Computed values

Ti3Au4Al2 in P-3m1
functional: r2SCAN meta-GGA
interband ε2 (3 eV): 17
interband ε2 (5 eV): 9.9

YAuSe2 in P-42_1m, tetragonal
functional: HSE06 hybrid DFT
calculated band gap: 1.2 eV

Pd3PtGe4 in Pm, monoclinic
functional: r2SCAN meta-GGA
calculated band gap: 0.0 eV

K2UTiSe4 in P2/m
functional: r²SCAN+rVV10
electron mass (along b): 0.71 m_e
electron mass (at 6° from a): 1.3 m_e
electron mass (at 6° from the normal to the ab plane): 4.2 m_e

Tl2AgBrCl3 in Amm2, orthorhombic
functional: r²SCAN+rVV10
energy above hull: 83 meV/atom
cohesive energy: 2.76 eV/atom
density: 5.38 g/cm³
formation energy with spin-orbit coupling: -0.808 eV/atom

SrNi2In in R3m, rhombohedral
functional: r2SCAN meta-GGA
states at the Fermi level: 0.58 per eV per atom

Ba8Bi6O21 in P-1, triclinic
functional: r2SCAN meta-GGA
electrons per atom (filled shells, O 2p): 5.1
band centre from the Fermi level (filled shells, O 2p): -2.62 eV

La2RuGa6 in Fm-3m
functional: r2SCAN meta-GGA
states at the Fermi level per eV per atom of its element (La 5d): 0.59
states at the Fermi level per eV per atom of its element (La 4f): 0.12
states at the Fermi level per eV per atom of its element (Ru 4d): 1.88
states at the Fermi level per eV per atom of its element (Ga 4s): 0.039
states at the Fermi level per eV per atom of its element (Ga 4p): 0.33

ordered TiNiCuIn0.5Ga0.5 in P-4m2, tetragonal
functional: r2SCAN meta-GGA
mean Bader basin volume (Ti): 10.1 Å³
mean Bader basin volume (Ni): 14.8 Å³
mean Bader basin volume (Cu): 13.8 Å³
mean Bader basin volume (In): 17.3 Å³
mean Bader basin volume (Ga): 13.8 Å³

YCrSeO6 in P-31c, trigonal
functional: r²SCAN+U
distance to the next valence band of its spin: 0.00 eV

Ti4Sn2N in I4/mmm, tetragonal
functional: r2SCAN meta-GGA
interband ε2 (3 eV): 16
interband ε2 (5 eV): 11

Fe2Ni in P-3m1, trigonal
functional: r2SCAN meta-GGA
site moments (Fe): 2.92 μB
site moments (Ni): 0.80 μB

Ta5Ru6Rh in Immm, orthorhombic
functional: r2SCAN meta-GGA
remark: metallic, and in good metals electrons carry most of the heat
bulk over shear modulus: 2.63
longitudinal sound speed: 5.34 km/s
transverse sound speed: 2.68 km/s
mean sound speed: 3.01 km/s
Debye temperature: 360 K
minimum lattice thermal conductivity: 0.96 W/(m K)

BaAgSn2S6 in C2/c
functional: r²SCAN+rVV10
remark: elastically unstable
density: 4.34 g/cm³

Nb6InSb in Pm-3, cubic
functional: r2SCAN meta-GGA
volume: 19 Å³/atom

Na2TlTbCl6 in R3, rhombohedral
functional: r²SCAN+rVV10
nearest neighbours (Tb–Cl): 2.65 Å
nearest neighbours (Na–Cl): 2.71 Å
nearest neighbours (Tl–Cl): 3.06 Å